[HISS] Ge dangling bond (backed by three O) with added OH near the interface of GeO2 on Ge(001), 3.6 Å into the amorphous GeO2 from interface 2 (remark: one site in one model; a nearby site is lower; a lower state of another sort isn't counted; the site was built around H, so may be tight; a lower structure may be missing; not checked against measurements): E_bind (>0 = bound) relative to free OH•, charge 0 before and after = 4.47 eV, binding energy (positive if bound) relative to a free OH radical, Fermi level at mid-gap of Ge = 4.47 eV